- amorphous HfO2 surface with an OH density of 6.7 nm⁻², reaction OH* + BuSH → SBu* + H2O (BuSH = butanethiol), lateral cell area 1.19 nm², under 10 Pa of gas: transition-state theory on r²SCAN+rVV10 (remark: this method missed its lab check on sticking probabilities; one patch of a glass that a learned potential made) Arrhenius activation energy referenced to the adsorbed state at 250 °C 0.51 eV, base-10 logarithm of the unimolecular rate constant from the adsorbed state in s⁻¹ at 250 °C 7.7, log10 kr (reverse reaction, kr in s⁻¹) at 250 °C 8.9, log10 of the reaction probability per impingement at T = 250 °C -1.7
- bare molybdenum(110), reaction MoCl5 → MoCl4* + Cl* at a full inhibitor layer of (dimethylamino)dimethyl(octyl)silane (bound by SiMe2(nOct)(NMe2) → SiC12H28N* + ½ H2; 2.6 per nm²), lateral cell area 1.54 nm², under 10 Pa of gas: transition-state theory on optB88-vdW//r²SCAN+rVV10 (remark: not checked against measurements; each molecule is taken to wait as the bound ion; from a constrained structure, not a true saddle; the adsorbed precursor is ionized, so this holds only at about one per cell; with estimated vibrations) Arrhenius activation energy referenced to the adsorbed state at 400 °C 1.68 eV, base-10 logarithm of the unimolecular rate constant from the adsorbed state in s⁻¹ at 400 °C -0.6, log10 of the gross forward rate per site in s⁻¹ at 400 °C, not corrected for the reverse reaction -0.6
- Cu2O(100) with 5.6 bridging OH per nm² (a model of copper's native oxide), carrying the product of Ru(cymene)(chd) → C16H21Ru* + H* (by C-H scission, and then H2O leaves to the gas, taking the surface's OH with it), reaction Ru(cymene)(C6H7)* + H2 → Ru(C6H7)(H2)* + cymene (with the co-reactant's H-H bond parted), lateral cell area 1.43 nm², under 10 Pa of gas: transition-state theory on HSE06-D3(BJ)//r²SCAN+rVV10 (remark: not checked against measurements; a lower path may exist; crowded by its periodic images; from a constrained structure, not a true saddle; the precursor's own reaction is doubtful; with estimated vibrations) Arrhenius activation energy referenced to the adsorbed state at 250 °C 1.70 eV, base-10 logarithm of the unimolecular rate constant from the adsorbed state in s⁻¹ at 250 °C -3.9
- amorphous MoO3 with 4.1 OH per nm² (a model of molybdenum's native oxide), carrying the product of O-H* + Ru(EtCp)(NC4H4) → O-Ru(EtCp)* + pyrrole, reaction Ru(EtCp)* + H2 → RuH(EtCp)* + H* (with that H on an atom that held the fragment), 1.46 nm² cell, gas at 10 Pa: transition-state theory on r²SCAN+rVV10 (remark: not checked against measurements; from a constrained structure, not a true saddle; one patch of a glass that a learned potential made; the precursor's own reaction is doubtful; with estimated vibrations) Arrhenius activation energy referenced to the adsorbed state at 250 °C 0.81 eV, log10(ν / s⁻¹) of the reaction out of the adsorbed state at 250 °C 10.9, base-10 logarithm of the unimolecular rate constant from the adsorbed state in s⁻¹ at 250 °C 3.2, log10 kr (reverse reaction, kr in s⁻¹) at 250 °C 4.1, log10 of the gross forward rate per site in s⁻¹ at 250 °C, not corrected for the reverse reaction -4.2
- β-Si3N4(0001) with 6.0 OH and 6.0 NH per nm², carrying the product of O-H* + Mo(PhEt)2 → O-Mo(PhEt)(PhEt·H)*, reaction Mo(PhEt)(PhEt·H)* + H2 → MoH(PhEt)* + PhEt·H2, 1.50 nm² cell, gas at 10 Pa: transition-state theory on HSE06-D3(BJ)//r²SCAN+rVV10 (remark: not checked against measurements; a higher saddle may lie on the way; a lower path may exist; the reference surface relaxed to a lower form; the slab has a lower form; the surface rearranged as it relaxed; with estimated vibrations) Arrhenius activation energy referenced to the adsorbed state at 250 °C 1.02 eV, base-10 logarithm of the unimolecular rate constant from the adsorbed state in s⁻¹ at 250 °C 1.2, log10 kr (reverse reaction, kr in s⁻¹) at 250 °C 9.8, log10 of the reaction probability per impingement at T = 250 °C -11.5
- clean TiN(100), reaction Ru(tmm)(CO)3 → Ru(tmm)(CO)2* + CO* (Ru(tmm)(CO)3 = tricarbonyl(trimethylenemethane)ruthenium) at a full inhibitor layer of methanesulfonic acid (bound by MeSO3H → CH3SO3* + ½ H2; 5.6 per nm²), less one molecule per cell,, lateral cell area 1.78 nm², under 10 Pa of gas: transition-state theory on rev-vdW-DF2//r²SCAN+rVV10 (remark: not checked against measurements; its electronic state is in doubt; with estimated vibrations) Arrhenius activation energy referenced to the adsorbed state at 250 °C 1.82 eV, base-10 logarithm of the unimolecular rate constant from the adsorbed state in s⁻¹ at 250 °C -6.3, log10 kr (reverse reaction, kr in s⁻¹) at 250 °C 2.5, log10 of the gross forward rate per site in s⁻¹ at 250 °C, not corrected for the reverse reaction -14.3
- bare copper(100), reaction MoCl5 → MoCl5* (between the inhibitors) at a full inhibitor layer of butanethiol (bound by BuSH → C4H9S* + ½ H2; 5.9 per nm²), less one molecule per cell,, lateral cell area 1.01 nm², under 10 Pa of gas: transition-state theory on rev-vdW-DF2//r²SCAN+rVV10 (remark: not checked against measurements; from a constrained structure, not a true saddle; the adsorbed precursor is ionized, so this holds only at about one per cell; the inhibitors move aside, over an unknown barrier; the reference layer relaxed to a lower form; the top may be a constrained point on the way into the layer; with estimated vibrations) Arrhenius activation energy referenced to the adsorbed state at 400 °C 0.61 eV, base-10 logarithm of the unimolecular rate constant from the adsorbed state in s⁻¹ at 400 °C 7.6, log10 of the gross forward rate per site in s⁻¹ at 400 °C, not corrected for the reverse reaction 4.1
- dehydrated a-SiO2 (1.4 free OH nm⁻², strained and exposed Si), reaction Hf(MeCp)2Me(OMe) → Hf(MeCp)2(OMe)* + Me* (opening one of the surface's Si-O bonds; Hf(MeCp)2Me(OMe) = methoxo(methyl)bis(methylcyclopentadienyl)hafnium), lateral cell area 1.45 nm², under 10 Pa of gas: transition-state theory on HSE06-D3(BJ)//r²SCAN+rVV10 (remark: r2SCAN+rVV10 missed its lab check on sticking probabilities; a higher saddle may lie on the way; one patch of a glass that a learned potential made; the slab has a lower form) Arrhenius activation energy referenced to the adsorbed state at 250 °C 0.84 eV, base-10 logarithm of the unimolecular rate constant from the adsorbed state in s⁻¹ at 250 °C 4.8, log10 kr (reverse reaction, kr in s⁻¹) at 250 °C -10.1, log10 of the reaction probability per impingement at T = 250 °C 0.0
- bare tungsten(110), reaction MoCl5 → MoCl4* + Cl* at a full inhibitor layer of CF3C2H4SH (bound by CF3C2H4SH → C3H4SF3* + ½ H2; 6.1 per nm²), lateral cell area 1.48 nm², under 10 Pa of gas: transition-state theory on optB88-vdW//r²SCAN+rVV10 (remark: not checked against measurements; an inhibitor lifts off the surface, over an unknown barrier; from a constrained structure, not a true saddle; includes a rearrangement of the surface; the inhibitors move aside, over an unknown barrier; the top may be a constrained point on the way into the layer; with estimated vibrations) Arrhenius activation energy referenced to the adsorbed state at 400 °C 3.79 eV, base-10 logarithm of the unimolecular rate constant from the adsorbed state in s⁻¹ at 400 °C -16.6, log10 of the reaction probability per impingement at T = 400 °C -31.1
- amorphous TiO2 with 4.1 OH per nm², carrying the product of O-H* + Mo(PhEt)2 → O-Mo(PhEt)(PhEt·H)*, reaction Mo(PhEt)(PhEt·H)* + H2 → MoH(PhEt)* + PhEt·H2, 1.46 nm² cell, gas at 10 Pa: transition-state theory on HSE06-D3(BJ)//r²SCAN+rVV10 (remark: not checked against measurements; a lower path may exist; one patch of a glass that a learned potential made; other bonds change too; the precursor's own reaction is doubtful) Arrhenius activation energy referenced to the adsorbed state at 250 °C 0.82 eV, base-10 logarithm of the unimolecular rate constant from the adsorbed state in s⁻¹ at 250 °C 2.8, log10 kr (reverse reaction, kr in s⁻¹) at 250 °C 11.8, log10 of the reaction probability per impingement at T = 250 °C -10.5
- AlN(0001), with NH2 on three in four of the top Al atoms and NH3 on the rest, carrying the product of Mo(C6H6)2 → Mo(C6H6)* + C6H6, reaction Mo(C6H6)* + H2 → Mo(H2)* + C6H6 (with the co-reactant's H-H bond parted), lateral cell area 1.00 nm², under 10 Pa of gas: transition-state theory on rev-vdW-DF2//r²SCAN+rVV10 (remark: not checked against measurements; a lower path may exist; from a constrained structure, not a true saddle; its electronic state is in doubt; the polar slab has an unscreened field; the precursor's own reaction is doubtful; with estimated vibrations) Arrhenius activation energy referenced to the adsorbed state at 250 °C 1.74 eV, base-10 logarithm of the unimolecular rate constant from the adsorbed state in s⁻¹ at 250 °C -6.8, log10 of the reaction probability per impingement at T = 250 °C -18.5
- bare ruthenium(0001), reaction Rh(acac)3 → C15H20O6Rh* + H* (by C-H scission; Rh(acac)3 = tris(acetylacetonato)rhodium), lateral cell area 1.57 nm², under 10 Pa of gas: transition-state theory on rev-vdW-DF2//r²SCAN+rVV10 (remark: this method missed its lab check on sticking probabilities; crowded by its periodic images; the adsorbed molecule has a nearly broken bond; with estimated vibrations) Arrhenius activation energy referenced to the adsorbed state at 250 °C 0.82 eV, base-10 logarithm of the unimolecular rate constant from the adsorbed state in s⁻¹ at 250 °C 5.1
- F-terminated amorphous Al2O3 (7.2 F nm⁻²), reaction RuCp2 → Ru(C5H5)* + C5H5* (RuCp2 = bis(cyclopentadienyl)ruthenium), lateral cell area 1.11 nm², under 10 Pa of gas: transition-state theory on ωB97M-V//r²SCAN+rVV10 (remark: r2SCAN+rVV10 missed its lab check on sticking probabilities; a lower path may exist; a structure isn't fully relaxed; one patch of a glass that a learned potential made; the slab has a lower form) Arrhenius activation energy referenced to the adsorbed state at 250 °C 3.24 eV, base-10 logarithm of the unimolecular rate constant from the adsorbed state in s⁻¹ at 250 °C -18.9, log10 kr (reverse reaction, kr in s⁻¹) at 250 °C 7.9, log10 of the gross forward rate per site in s⁻¹ at 250 °C, not corrected for the reverse reaction -22.3
- bare Pt(111), reaction Ru(tmm)(CO)3 → C7H5O3Ru* + H* (by C-H scission; Ru(tmm)(CO)3 = tricarbonyl(trimethylenemethane)ruthenium) at a full inhibitor layer of 3-hexyne (bound by hexyne → C6H9* + ½ H2; 3.0 per nm²), 1.67 nm² cell, gas at 10 Pa: transition-state theory on r²SCAN+rVV10 (remark: not checked against measurements; an unconfirmed saddle; with estimated vibrations) Arrhenius activation energy referenced to the adsorbed state at 250 °C 2.71 eV, log10(ν / s⁻¹) of the reaction out of the adsorbed state at 250 °C 11.8, base-10 logarithm of the unimolecular rate constant from the adsorbed state in s⁻¹ at 250 °C -14.3, log10 kr (reverse reaction, kr in s⁻¹) at 250 °C 6.0, log10 of the reaction probability per impingement at T = 250 °C -26.7
- bare cubic TaN(100), distorted, reaction MoCl5 → MoCl4* + Cl* at a full inhibitor layer of 3-hexyne (bound by hexyne → C6H9* + ½ H2; 3.2 per nm²), 1.54 nm² cell, gas at 10 Pa: transition-state theory on rev-vdW-DF2//r²SCAN+rVV10 (remark: not checked against measurements; each molecule is taken to wait as the bound ion; from a constrained structure, not a true saddle; its electronic state is in doubt; the adsorbed precursor is ionized, so this holds only at about one per cell; the ideal slab's distortion is peculiar to this cell; the inhibitors move aside, over an unknown barrier; the top may be a constrained point on the way into the layer; with estimated vibrations) Arrhenius activation energy referenced to the adsorbed state at 400 °C 2.16 eV, base-10 logarithm of the unimolecular rate constant from the adsorbed state in s⁻¹ at 400 °C -5.7, log10 of the gross forward rate per site in s⁻¹ at 400 °C, not corrected for the reverse reaction -9.0
- Si(110) slab with one H adsorbed on each Si atom of the top layer, reaction Si-H* + HfCl4 → Si-Cl* + HfHCl3, lateral cell area 1.25 nm², under 10 Pa of gas: transition-state theory on ωB97M-V//r²SCAN+rVV10 (remark: r2SCAN+rVV10 missed its lab check on sticking probabilities) Arrhenius activation energy referenced to the adsorbed state at 250 °C 1.49 eV, base-10 logarithm of the unimolecular rate constant from the adsorbed state in s⁻¹ at 250 °C -2.4, log10 kr (reverse reaction, kr in s⁻¹) at 250 °C 7.4, log10 of the reaction probability per impingement at T = 250 °C -15.2
- OH-terminated disordered RuO2 layer on Ru(0001) at 3.8 OH/nm², modelling native ruthenium oxide, reaction [C4H9S]* + HfCl4 → Cl* + [C4H9S]HfCl3 at a full inhibitor layer of butanethiol (bound by BuSH + OH* → C4H9S* + H2O; 3.8 per nm²), lateral cell area 1.57 nm², under 10 Pa of gas: transition-state theory on r²SCAN+rVV10 (remark: not checked against measurements; from a constrained structure, not a true saddle; its electronic state is in doubt; one patch of a glass that a learned potential made; with estimated vibrations) Arrhenius activation energy referenced to the adsorbed state at 250 °C 1.48 eV, log10(ν / s⁻¹) of the reaction out of the adsorbed state at 250 °C 13.1, base-10 logarithm of the unimolecular rate constant from the adsorbed state in s⁻¹ at 250 °C -1.1, log10 of the reaction probability per impingement at T = 250 °C -10.9
- Ge(100)-(2×1):H with one H per dimer atom, reaction Ge-H* + SiHCl3 → Ge-Cl* + SiH2Cl2, lateral cell area 1.28 nm², under 10 Pa of gas: transition-state theory on HSE06-D3(BJ)//r²SCAN+rVV10 (remark: r2SCAN+rVV10 missed its lab check on sticking probabilities) Arrhenius activation energy referenced to the adsorbed state at 250 °C 1.37 eV, base-10 logarithm of the unimolecular rate constant from the adsorbed state in s⁻¹ at 250 °C -0.7, log10 kr (reverse reaction, kr in s⁻¹) at 250 °C 0.8, log10 of the reaction probability per impingement at T = 250 °C -13.3
- clean C54-TiSi2(001), reaction C2H3O2* + H2 → AcOH + H* at a full inhibitor layer of acetic acid (bound by AcOH → C2H3O2* + H*; 3.2 per nm²), lateral cell area 1.57 nm², under 10 Pa of gas: transition-state theory on rev-vdW-DF2//r²SCAN+rVV10 (remark: r2SCAN+rVV10 missed its lab check on layers' densities and losses; other bonds change too; the saddle covers only part of the step; the slab has a lower form) Arrhenius activation energy referenced to the adsorbed state at 250 °C 0.91 eV, base-10 logarithm of the unimolecular rate constant from the adsorbed state in s⁻¹ at 250 °C 2.8, log10 kr (reverse reaction, kr in s⁻¹) at 250 °C 11.5, log10 of the reaction probability per impingement at T = 250 °C -11.1
- clean CoSi2(111) terminated by a Si-Co-Si trilayer, reaction Ru(tmm)(CO)3 → Ru(tmm)(CO)2* + CO* (with further changes of bonds; Ru(tmm)(CO)3 = tricarbonyl(trimethylenemethane)ruthenium), lateral cell area 1.10 nm², under 10 Pa of gas: transition-state theory on optB88-vdW//r²SCAN+rVV10 (remark: r2SCAN+rVV10 missed its lab check on sticking probabilities; a higher saddle may lie on the way; a lower path may exist; a lower, reacted state exists; includes a rearrangement of the surface; the adsorbed molecule has a nearly broken bond) Arrhenius activation energy referenced to the adsorbed state at 250 °C 0.95 eV, base-10 logarithm of the unimolecular rate constant from the adsorbed state in s⁻¹ at 250 °C 4.3, log10 of the gross forward rate per site in s⁻¹ at 250 °C, not corrected for the reverse reaction 3.9
- bare rhodium(111), reaction Ru(EtCp)2 → C14H17Ru* + H* (by C-H scission; Ru(EtCp)2 = bis(ethylcyclopentadienyl)ruthenium) at a full inhibitor layer of (dimethylamino)trimethylsilane (bound by SiMe3(NMe2) → SiC5H14N* + ½ H2; 2.0 per nm²), lateral cell area 0.99 nm², under 10 Pa of gas: transition-state theory on rev-vdW-DF2//r²SCAN+rVV10 (remark: not checked against measurements; crowded by its periodic images; its electronic state is in doubt; r2SCAN+rVV10's magnetism here may be an artefact; with estimated vibrations) Arrhenius activation energy referenced to the adsorbed state at 250 °C 0.87 eV, base-10 logarithm of the unimolecular rate constant from the adsorbed state in s⁻¹ at 250 °C 4.6
- amorphous InGaZnO4 surface with an OH density of 6.9 nm⁻², reaction MoF6 → MoF5* + F* (with one of the surface's O pulled off it and onto the Mo), lateral cell area 1.16 nm², under 10 Pa of gas: transition-state theory on optB88-vdW//r²SCAN+rVV10 (remark: r2SCAN+rVV10 missed its lab check on sticking probabilities; a lower, reacted state exists; an approximate top, which may be no true saddle; includes a rearrangement of the surface; one patch of a glass that a learned potential made; other bonds change too; the saddle covers only part of the step; the saddle may be that of another motion; the slab has a lower form; with estimated vibrations) Arrhenius activation energy referenced to the adsorbed state at 250 °C 0.06 eV, base-10 logarithm of the unimolecular rate constant from the adsorbed state in s⁻¹ at 250 °C 12.8, log10 of the gross forward rate per site in s⁻¹ at 250 °C, not corrected for the reverse reaction 4.2
- amorphous WO3 with 4.1 OH per nm² (a model of tungsten's native oxide), reaction C2H3O2* + H2 → AcOH + H* at a full inhibitor layer of acetic acid (bound by AcOH + OH* → C2H3O2* + H2O; 3.4 per nm²), 1.46 nm² cell, gas at 10 Pa: transition-state theory on r²SCAN+rVV10 (remark: this method missed its lab check on layers' densities and losses; from a constrained structure, not a true saddle; one patch of a glass that a learned potential made; the reference surface relaxed to a lower form; with estimated vibrations) Arrhenius activation energy referenced to the adsorbed state at 250 °C 1.00 eV, log10(ν / s⁻¹) of the reaction out of the adsorbed state at 250 °C 11.7, base-10 logarithm of the unimolecular rate constant from the adsorbed state in s⁻¹ at 250 °C 2.0, log10 of the reaction probability per impingement at T = 250 °C -10.5
- bare cobalt(0001), reaction CoCp(CO)2 → Co(C5H5)(CO)* + CO* (CoCp(CO)2 = dicarbonyl(cyclopentadienyl)cobalt) at a full inhibitor layer of acetylacetone (enol) (bound by Hacac → C5H7O2* + ½ H2; 2.7 per nm²), less one molecule per cell,, lateral cell area 1.47 nm², under 10 Pa of gas: transition-state theory on r²SCAN+rVV10 (remark: not checked against measurements; from a constrained structure, not a true saddle; with estimated vibrations) Arrhenius activation energy referenced to the adsorbed state at 250 °C 0.48 eV, log10(ν / s⁻¹) of the reaction out of the adsorbed state at 250 °C 13.1, base-10 logarithm of the unimolecular rate constant from the adsorbed state in s⁻¹ at 250 °C 8.5, log10 of the gross forward rate per site in s⁻¹ at 250 °C, not corrected for the reverse reaction 4.2